First-principles data

We ran r2SCAN+rVV10 on Pca21-phase ZrO2 with Ta on 12.5% and vacancies on 3.12% of the cation sites, the vacancies compensating the dopant charge (stress-free, one quasi-random Zr27Ta4O64 cell) and found that its mean static permittivity (at fixed strain) is 26.4, its static permittivity along the long axis a (at fixed strain) is 22.3, its static permittivity along b (at fixed strain) is 28.0 and its static permittivity along the polar axis c (at fixed strain) is 28.8. We ran DFT-PBEsol on TiO2 (anatase, 8 f.u.) with Ti partially replaced by 2 Al and 2 Ta (lowest arrangement found, stress-free, space group C222, the ideal anatase cell's axes a ≤ b, single domain at 0 K and fixed strain) (remark: the same calculation in r2SCAN+rVV10 missed its lab check) and found that its mean static permittivity is 28.8, its static permittivity along a is 33.2, its static permittivity along b is 33.2 and its static permittivity along c is 20.1. We ran DFT-r2SCAN on ZrO2 in the polar orthorhombic Pca2_1 phase ((011) film at 0% biaxial strain) (remark: not checked against measurements) and found that its mean static permittivity (at fixed strain) is 25.8, its static permittivity normal to the film (at fixed strain) is 27.8, its mean optical permittivity is 5.04, its static permittivity along the long axis a (at fixed strain) is 21.9, its static permittivity along b (at fixed strain) is 28.0 and its static permittivity along the polar axis c (at fixed strain) is 27.6. When perovskite (SrTiO3)_8 containing 4 substitutional Hf at Ti positions (one quasi-random cell, stress-free, space group Cc, pseudocubic axes a ≤ b ≤ c, single domain at 0 K and fixed strain) is calculated with r2SCAN+rVV10 with PBEsol's Born charges and ε∞ (remark: this method missed its lab check; a very soft mode makes the permittivity uncertain along one axis; the cell is polar, so this may be a frozen ferroelectric's response; omits the quantum motion that keeps real SrTiO3 non-polar), the mean static permittivity is 60.1, the static permittivity along a is 77.8, the static permittivity along b is 51.3 and the static permittivity along c is 51.3. We ran DFT-PBEsol on polar orthorhombic (Pca21) Hf0.5Zr0.5O2 with Mg on 3.12% of the cation sites and compensating vacancies on 1.56% of the O sites (stress-free, one quasi-random Zr16Hf15MgO63 cell) and found that its mean static permittivity (at fixed strain) is 24.2, its static permittivity along the long axis a (at fixed strain) is 21.0, its static permittivity along b (at fixed strain) is 26.1 and its static permittivity along the polar axis c (at fixed strain) is 25.4. When monoclinic (P21/c) ZrO2 with Sc on 3.12% of the cation sites and Nb on 3.12% of the cation sites (stress-free, one quasi-random Zr30ScNbO64 cell) is calculated with r2SCAN+rVV10, the mean static permittivity (at fixed strain) is 20.1, the lowest principal static permittivity (at fixed strain) is 16.3, the middle principal static permittivity (at fixed strain) is 21.2 and the highest principal static permittivity (at fixed strain) is 22.9. We ran DFT-PBEsol on La/H co-substituted tetragonal ZrO2 of space group P42/nmc, with La on 6.25% of cation sites and H on 3.12% of anion sites (stress-free, one quasi-random Zr30La2O62H2 cell) (remark: the same calculation in r2SCAN+rVV10 missed its lab check) and found that its mean static permittivity (at fixed strain) is 52.8, its lowest principal static permittivity (at fixed strain) is 22.3, its middle principal static permittivity (at fixed strain) is 62.5 and its highest principal static permittivity (at fixed strain) is 73.6. We ran DFT (LDA) on tetragonal ZrO2:Ce (P42/nmc, Ce at 37.5% of cations) (stress-free, one quasi-random Zr20Ce12O64 cell) (remark: the same calculation in r2SCAN+rVV10 missed its lab check) and found that its mean static permittivity (at fixed strain) is 35.8, its lowest principal static permittivity (at fixed strain) is 30.7, its middle principal static permittivity (at fixed strain) is 36.8 and its highest principal static permittivity (at fixed strain) is 39.8. When rutile-type TiO2 ((100) film strained 50% of the way to the lattice of RuO2, space group Pnn2, the ideal rutile cell's axes, single domain at 0 K and fixed strain) is calculated with r2SCAN+rVV10 with PBEsol's Born charges and ε∞ (remark: this method missed its lab check; functionals disagree on how polar it is; the cell is polar, so this may be a frozen ferroelectric's response; undoped rutile TiO2 comes out much too soft), the mean static permittivity is 314, the static permittivity normal to the film is 287, the static permittivity along a is 287, the static permittivity along b is 257 and the static permittivity along c is 398. When Y-doped polar orthorhombic ZrO2 (Pca2₁) with Y on 6.25% of cation sites and charge-compensating vacancies on 1.56% of O sites ((111) film at +2% biaxial strain, one quasi-random Zr30Y2O63 cell) is calculated with DFT (LDA) (remark: not checked against measurements), the mean static permittivity (at fixed strain) is 28.4, the static permittivity normal to the film (at fixed strain) is 27.8, the mean optical permittivity is 5.39, the static permittivity along the long axis a (at fixed strain) is 22.5, the static permittivity along b (at fixed strain) is 29.5 and the static permittivity along the polar axis c (at fixed strain) is 33.0. When rutile TiO2 with 3 Hf for Ti in 8 formula units (one quasi-random cell, stress-free, space group Imm2, the ideal rutile cell's axes a ≤ b, single domain at 0 K and fixed strain) is calculated with DFT (LDA) (remark: the same calculation in r2SCAN+rVV10 missed its lab check; the cell is polar, so this may be a frozen ferroelectric's response; undoped rutile TiO2 comes out much too soft), the mean static permittivity is 64.7, the static permittivity along a is 58.6, the static permittivity along b is 58.6 and the static permittivity along c is 77.0. We ran r2SCAN+rVV10 with PBEsol's Born charges and ε∞ on rocksalt MgO with 2 Mg replaced by Be in a supercell of 16 formula units (one quasi-random cell, (111) film clamped to the lattice of TiN, space group P1, pseudocubic axes a ≤ b ≤ c, single domain at 0 K and fixed strain) (remark: this method missed its lab check; r2SCAN+rVV10 misses the rise in permittivity seen in real (Be,Mg)O films) and found that its mean static permittivity is 10.1, its static permittivity normal to the film is 9.89, its static permittivity along a is 9.75, its static permittivity along b is 9.81 and its static permittivity along c is 10.7. When tetragonal P42/nmc Hf0.5Zr0.5O2 with Al substituting 12.5% of the cation sites and charge-compensating vacancies on 3.12% of the O sites (clamped to the polar phase's (111) plane at 0% biaxial strain, in its own lowest orientation, one quasi-random Hf14Zr14Al4O62 cell) is calculated with r2SCAN+rVV10 (remark: this method missed its lab check; the tetragonal cell is distorted, and is tetragonal only on average), the mean static permittivity (at fixed strain) is 25.3, the static permittivity normal to the film (at fixed strain, with its fourfold axis at about 55° to the film's normal) is 22.4, the lowest principal static permittivity (at fixed strain) is 20.5, the middle principal static permittivity (at fixed strain) is 26.0 and the highest principal static permittivity (at fixed strain) is 29.4. When monoclinic (P21/c) Hf0.25Zr0.75O2 with Sr on 3.12% of the cation sites and compensating vacancies on 1.56% of the O sites (stress-free, one quasi-random Zr24Hf7SrO63 cell) is calculated with DFT-r2SCAN, the mean static permittivity (at fixed strain) is 19.7, the lowest principal static permittivity (at fixed strain) is 16.4, the middle principal static permittivity (at fixed strain) is 20.7 and the highest principal static permittivity (at fixed strain) is 22.0. We ran DFT-r2SCAN on Ge+Ti co-substituted Hf0.5Zr0.5O2 with the tetragonal P42/nmc structure (cation-site fractions: 3.12% Ge, 3.12% Ti) (stress-free, one quasi-random Hf15Zr15GeTiO64 cell) (remark: the same calculation in r2SCAN+rVV10 missed its lab check; the cell is held, and may deform if free) and found that its mean static permittivity (at fixed strain) is 56.5, its lowest principal static permittivity (at fixed strain) is 18.9, its middle principal static permittivity (at fixed strain) is 70.2 and its highest principal static permittivity (at fixed strain) is 80.4. We ran r2SCAN+rVV10 on polar orthorhombic (Pca21) HfO2 with Gd on 12.5% of the cation sites and compensating vacancies on 3.12% of the O sites (stress-free, one quasi-random Hf28Gd4O62 cell) and found that its mean static permittivity (at fixed strain) is 22.1, its static permittivity along the long axis a (at fixed strain) is 19.4, its static permittivity along b (at fixed strain) is 22.3 and its static permittivity along the polar axis c (at fixed strain) is 24.6. When tetragonal Hf0.5Zr0.5O2:Sn (P42/nmc, Sn at 6.25% of cations) (clamped to the polar phase's (111) plane at 0% biaxial strain, in its own lowest orientation, one quasi-random Hf15Zr15Sn2O64 cell) is calculated with DFT-r2SCAN (remark: the same calculation in r2SCAN+rVV10 missed its lab check), the mean static permittivity (at fixed strain) is 59.0, the static permittivity normal to the film (at fixed strain, with its fourfold axis at about 55° to the film's normal) is 61.5, the lowest principal static permittivity (at fixed strain) is 17.8, the middle principal static permittivity (at fixed strain) is 76.9 and the highest principal static permittivity (at fixed strain) is 82.4. We ran r2SCAN+rVV10 on Cr-doped polar orthorhombic Hf0.5Zr0.5O2 (Pca2₁) with Cr on 6.25% of cation sites and charge-compensating vacancies on 1.56% of O sites (stress-free, one quasi-random Hf15Zr15Cr2O63 cell) and found that its mean static permittivity (at fixed strain) is 22.4, its static permittivity along the long axis a (at fixed strain) is 19.6, its static permittivity along b (at fixed strain) is 23.7 and its static permittivity along the polar axis c (at fixed strain) is 23.7. When Lu+Ta co-substituted Hf0.5Zr0.5O2 with the tetragonal P42/nmc structure (cation-site fractions: 12.5% Lu, 12.5% Ta) (stress-free, one quasi-random Hf12Zr12Lu4Ta4O64 cell) is calculated with DFT-PBEsol (remark: the same calculation in r2SCAN+rVV10 missed its lab check), the mean static permittivity (at fixed strain) is 40.8, the lowest principal static permittivity (at fixed strain) is 23.5, the middle principal static permittivity (at fixed strain) is 46.5 and the highest principal static permittivity (at fixed strain) is 52.3. We ran r2SCAN+rVV10 with PBEsol's Born charges and ε∞ on TiO2 (anatase, 8 f.u.) with Ti partially replaced by 2 In and 2 Ta (lowest arrangement found, stress-free, space group P-1, the ideal anatase cell's axes a ≤ b, single domain at 0 K and fixed strain) (remark: this method missed its lab check) and found that its mean static permittivity is 33.7, its static permittivity along a is 37.6, its static permittivity along b is 45.6 and its static permittivity along c is 17.8. When Ce-doped anatase TiO2 (1 Ce replacing Ti per 8 f.u.) (stress-free, space group Cm, the ideal anatase cell's axes a ≤ b, single domain at 0 K and fixed strain) is calculated with DFT-PBEsol (remark: the same calculation in r2SCAN+rVV10 missed its lab check; a very soft mode makes the permittivity uncertain along one axis; functionals give different space groups; the cell is polar, so this may be a frozen ferroelectric's response), the mean static permittivity is 147, the static permittivity along a is 225, the static permittivity along b is 187 and the static permittivity along c is 27.3. We ran DFT-r2SCAN on tetragonal Hf0.5Zr0.5O2:Si (P42/nmc, Si at 6.25% of cations) (clamped to the polar phase's (111) plane at -3% biaxial strain, in its own lowest orientation, one quasi-random Hf15Zr15Si2O64 cell) (remark: the same calculation in r2SCAN+rVV10 missed its lab check; the tetragonal cell is distorted, and is tetragonal only on average) and found that its mean static permittivity (at fixed strain) is 25.0, its static permittivity normal to the film (at fixed strain, with its fourfold axis at about 55° to the film's normal) is 20.8, its lowest principal static permittivity (at fixed strain) is 18.7, its middle principal static permittivity (at fixed strain) is 21.2 and its highest principal static permittivity (at fixed strain) is 35.2. We ran r2SCAN+rVV10 with PBEsol's Born charges and ε∞ on perovskite (SrHfO3)_8 containing 2 substitutional Ca at Sr positions (one quasi-random cell, stress-free, space group P21/m, pseudocubic axes a ≤ b ≤ c, single domain at 0 K and fixed strain) (remark: this method missed its lab check) and found that its mean static permittivity is 27.7, its static permittivity along a is 28.2, its static permittivity along b is 30.0 and its static permittivity along c is 24.8. We ran DFT-r2SCAN on charge-compensated Al/Ce co-doped polar orthorhombic Hf0.5Zr0.5O2 (Pca2_1) with Al on 6.25% and Ce on 3.12% of cation sites and vacancies on 1.56% of O sites (stress-free, one quasi-random Zr15Hf14Al2CeO63 cell) and found that its mean static permittivity (at fixed strain) is 24.9, its static permittivity along the long axis a (at fixed strain) is 20.8, its static permittivity along b (at fixed strain) is 26.7 and its static permittivity along the polar axis c (at fixed strain) is 27.4.